First-principles data

a-InGaZnO₄ cooled at a rate of 270 × 10¹² K/s, 24 Ga atoms, melt-quench model no. 8, without defects
functional: r²SCAN
remark: not checked against measurements; a learned potential made the glass
initial-state ΔBE(Ga 1s), avg. of the 17 atoms bonded to 4 O vs. avg. of all Ga: 0.05 eV
initial-state ΔBE(Ga 1s), avg. of the 6 atoms bonded to 5 O vs. avg. of all Ga: -0.06 eV